Simulation summary

Al2AsIn6Sb7 in Cm, #8; GGA-PBEsol; energy of mixing from In8Sb7As and Al8Sb7As in the Fmm2 structure: 3.552 meV/atom